First-principles data

| crystal | space group | expt. | method | result |
|---|---|---|---|---|
| gold(I,III) chloride | P-1, no. 2 | - | hybrid DFT (HSE06) | calculated E_gap 1.47 eV |
| Y5C8Cl2 | C2/m, no. 12 | - | DFT (PBE) | density 3.92 g/cm³; cohesive energy 6.41 eV atom⁻¹; electronic DOS g(EF) 0.24 per eV per atom |
| MnNi2Be2 | P4mm, no. 99 | - | DFT (r2SCAN) | magnetic moment per atom 0.00 μ_B/atom |
| Sr2BN2Cl | Pnma, no. 62 | Sr2BN2Cl (orthorhombic): density 3.501 g/cm³ (X-ray density) | r²SCAN+rVV10 | density 3.51 g/cm³; decomposition energy ΔEd (compound minus competing phases) -25 meV/atom; cohesive energy 5.27 eV atom⁻¹ |
| CsNaAu2 | P4/mmm, no. 123 | - | DFT (r2SCAN) | V/N 29.3 Å³/atom |
| CsCuBr2 | I-42d, no. 122 | - | hybrid DFT (HSE06) | calculated smallest direct gap 2.78 eV |
| Na3P2S6Cl | P1, no. 1 | - | r²SCAN+rVV10 | calculated E_gap 2.81 eV |
| Pt3Ge | P4/mbm, no. 127 | - | DFT (r2SCAN) | ΔHf -0.28 eV atom⁻¹ |
| Lu3Cu3Sb4 | I-43d, no. 220 | - | hybrid DFT (HSE06) | calculated E_gap 0.75 eV |
| cobalt trifluoride | Cmmm, no. 65 | - | r²SCAN+U | magnetic moment per atom 0.00 μ_B/atom |
| cristobalite-type phosphorus oxynitride | I2_12_12_1, no. 24 | - | optB86b-vdW | magnetic moment per atom 0.00 μ_B/atom |
| TlTaSe3 | Cmc2_1, no. 36 | - | r²SCAN+rVV10 | density 7.73 g/cm³; cohesive energy 4.48 eV atom⁻¹; electronic DOS g(EF) 0.117 per eV per atom |
| Tl5Se2I | I4/mcm, no. 140 | - | HSE06+D3 | calculated E_gap 0.88 eV |
| RbLiCd3S4 | R3m, no. 160 | - | an optimally tuned hybrid (PBE-based, with a spin-orbit correction) | calculated optimally tuned hybrid-functional separation between the lowest direct gap and the fundamental gap 0.00 eV |
| MnVMoO6 | P1 | - | DFT (r2SCAN) | V/N 11.6 Å³/atom |
| Ni3Pd4H2 | I-4m2, no. 119 | - | DFT (r2SCAN) | energy of the lowest non-ferromagnetic order relative to the ferromagnetic state -5 meV per magnetic atom |